wurtzite AlN with In on 25% of the cation sites, stress-free, one quasi-random Al36In12N48 cell by LDA → basal-plane static dielectric constant at fixed strain 9.05, clamped static relative permittivity along the c axis 10.47
formation of the CH2CFCF2⁺/F⁻ ion pair in electron collisions with free CF3CF=CH2 molecules, parent molecule: 2,3,3,3-tetrafluoropropene by r2SCAN-D4//ωB97X-D3(BJ) (remark: not checked against measurements) → thermochemical threshold at 0 K 9.62 eV
gaseous GaMe2(NEt2), name: (diethylamido)dimethylgallium by binary-encounter-Bethe (BEB) theory on Hartree-Fock orbitals with an ωB97M-V threshold (remark: not checked against measurements) → σ_ion (total, electron impact, 50 eV) 20.6 Å², σ_ion (total, electron impact, 70 eV) 21.9 Å², σ_ion (total, electron impact, 100 eV) 21.4 Å², σ_ion (total, electron impact, 200 eV) 17.2 Å², σ_ion (total, electron impact, 500 eV) 10.2 Å², σ_ion (total, electron impact, 1000 eV) 6.29 Å²
gaseous Al(hfac)⁻, doublet, anion of: (hexafluoroacetylacetonato)aluminium by ωB97X-D3(BJ) → E_ZPE 1.783 eV
hydroxylated α-cristobalite SiO2(101) (single silanols, 4.9 OH/nm²), Cl atom (in BClHO; bonded to B) of the adsorbed product of the step O-BCl2* + H2O → O-BCl(OH)* + HCl (earlier: BCl3 binds at O-H and loses Cl as HCl), at a coverage of 0.61/nm² by PBEsol ΔSCF on r2SCAN+rVV10 geometries (remark: not checked against measurements; the product may have lower forms) → Cl 2p3/2 core-level shift with respect to B-bound Cl in gaseous BCl3 -1.12 eV
Ti(N(CH3)2)2(HCl)(NH2)Cl adsorbed on N/Ti-terminated TiN(100) by optB88-vdW//rev-vdW-DF2 (remark: the same calculation in rev-vdW-DF2 missed its lab check) → formation energy w.r.t. Ti(s) + CH4(g) + NH3(g) + HCl(g) + H2(g) -3.39 eV
amorphous In-Ga-Zn oxide (In:Ga:Zn = 1:2:1), O atom (of a hydroxyl; neighbours Ga at 1.92 Å (which has 4 O), Ga at 1.99 Å (5 O); H at 0.981 Å; 0.98 Å from the defect) at interstitial H (charge +1; as a hydroxyl; nearest metals Ga at 2.4 Å, Ga at 2.4 Å, Ga at 2.7 Å, Ga at 2.8 Å and Ga at 3.2 Å) by r²SCAN (remark: such values missed their lab check; a learned potential made the glass; includes a lasting rearrangement of the glass; the sign means little, as η is near 1) → NQCC C_Q for ¹⁷O 6.10 MHz, EFG tensor asymmetry 0.90
Co/Si-terminated CoSi2(110) with adsorbed CH3NH2 by detailed balance with unit sticking on rev-vdW-DF2 (remark: this method missed its lab check on binding energies) → common logarithm of the desorption rate coefficient k_des in s⁻¹ at 200 °C 4.9, common logarithm of the desorption rate coefficient k_des in s⁻¹ at 300 °C 6.9, common logarithm of the desorption rate coefficient k_des in s⁻¹ at 400 °C 8.3